Ac2CeNa3Se6 (C2/m) was studied in DFT-HSE06, where its calculated direct gap E_g^dir equals 3.19 eV.